We ran HSE06 on r2SCAN geometries on an In atom (bonded to 5 O at 2.06 to 2.19 Å) in non-crystalline In–Ga–Zn oxide with [In]:[Ga]:[Zn] = 5:1:6 (pristine structure from quench run 5) (remark: such values missed their lab check, which had only other elements; a learned potential made the glass) and found that its ¹¹⁵In C_Q is 297 MHz.

We ran optB88-vdW//rev-vdW-DF2 on the reaction Sc(N(CH3)2)3* → Sc(N(CH3)2)2* + N(CH3)2* on Al/Sc-terminated Al3Sc(111) precovered with 5.4 C2H5 per nm² (supercell area of 2.03 nm²) (remark: the same calculation in rev-vdW-DF2 missed its lab check on clean surfaces' barriers; the layer rearranges into a higher form than its reference, and a lower one may exist) and found that its forward barrier E_a,fwd, referenced to the adsorbed reactant is 1.86 eV and its E_TS relative to the gas-phase reactant is 0.66 eV.